[DFT-PBEsol] ScLiO2 [R-3m]: enthalpy of formation = -2.91 eV atom⁻¹